DFT results

crystal, symmetry, system, functional, remark, result
gaseous AlFCl2, -, name: dichlorofluoroaluminium, ωB97X-D3(BJ), -, Hirshfeld charge on the Al atom 0.64 e; Hirshfeld charge on the F atom -0.29 e; Hirshfeld charge on each Cl atom -0.18 e
TiF₄* + AlH₃* → AlH₃F* + TiF₃* on Al₃Ti(110) (Al termination), -, -, harmonic transition-state theory on optB88-vdW//rev-vdW-DF2, the same calculation in rev-vdW-DF2 missed its lab check on barriers, "log10 of the forward rate constant in s⁻¹ (200 °C, per site at unit coverages) 2.1; log10 of the forward rate constant in s⁻¹ (300 °C, per site at unit coverages) 4.0; log10 of the forward rate constant in s⁻¹ (400 °C, per site at unit coverages) 5.3; log10 of the backward rate constant in s⁻¹ (300 °C, per site at unit coverages) 8.6"
α-AlF3(01-12) at its fivefold site, -, "reaction Al(HCOO)3* → Al vacancy + Al(HCOO)3(g) at a top Al atom (originally bonded to 5 F), 1.92 nm² cell", rev-vdW-DF2//r2SCAN+rVV10, not checked against measurements; a state may be metastable, desorption energy of the etch product 4.33 eV
Pmn21-HfO₂ (polar orthorhombic) as a freestanding (101) slab 6 cation layers thick, -, "indices referred to a 3.4 × 5.1 × 3.8 Å cell, 1 F⁻ adsorbed on the positive surface and as many F substituting for O on the negative surface per 26 Å² cell", HSE06 on r2SCAN+rVV10 geometries, "not checked against measurements; includes the effect of the field from its faces' net charge; it may have no barrier to the lower form; rough, as the bare film leaves this phase; only metastable", "energy change from the bare film (per pair of charges put on the faces, taking up HF and giving off H2O, negative if favorable) 0.136 eV"
the gas-phase dissociative electron attachment e⁻ + CH3CHF → CH3CF + H⁻, -, parent molecule: 1-fluoroethyl radical, ωB97M-V//ωB97X-D3(BJ), not checked against measurements, thermochemical threshold energy at 0 K 2.90 eV
Pca21-phase ZrO₂ doped with 6.25% La and 3.12% Ge (cation-site basis) and containing 1.56% compensating O vacancies (O-site basis), -, "cell and ions relaxed to zero stress, single Zr₂₉La₂GeO₆₃ SQS cell, single-domain state, 1 along the long axis, 3 along P measured from the fluorite phase", LDA, not checked against measurements, elastic constant C44 62 GPa; elastic constant C55 58 GPa; elastic constant C66 92 GPa
Na2CdPb, F-43m, r2SCAN structure, HSE06, -, product ρλ of resistivity and mean free path (constant mean free path) 60.5 ×10⁻¹⁶ Ω m²
gas-phase dissociative ionization e⁻ + 4-ClC6H4NH2 → C6H6N⁺ (SMILES Nc1cc[c]cc1) + Cl + 2 e⁻, -, parent molecule: 4-chloroaniline, r2SCAN-D4//ωB97X-D3(BJ), -, thermochemical threshold energy at 0 K 11.53 eV
Rh(111) surface, -, -, r2SCAN+rVV10, the slab's magnetism may be an artefact, work function 5.21 eV
the reaction WO2Cl2* + SiH3* → WO2Cl* + SiH3Cl* on W(110), -, -, harmonic transition-state theory on optB88-vdW//rev-vdW-DF2, the same calculation in rev-vdW-DF2 missed its lab check on barriers; a pose with a barely broken bond is lower, "log10 of the forward rate constant in s⁻¹ (200 °C, per site at unit coverages) 1.1; log10 of the forward rate constant in s⁻¹ (300 °C, per site at unit coverages) 3.2; log10 of the forward rate constant in s⁻¹ (400 °C, per site at unit coverages) 4.7"
"hydroxylated monoclinic ZrO2(-111), with 4.5 bridging OH per nm²", -, "band of the bend of OH bonded to two Zr (the lower in wavenumber of 2 such; 3 modes per cell), 1.3 nm² cell", PBEsol, not checked against measurements, "infrared intensity (per cell, field normal to the surface) 110 km/mol"
"the gas-phase ion-pair formation e⁻ + 1,3-C4F6 → CF2CFCCF2⁺ + F⁻ + e⁻", -, "parent molecule: hexafluoro-1,3-butadiene", CCSD(T)//ωB97X-D3(BJ), not checked against measurements, thermochemical threshold energy at 0 K 9.70 eV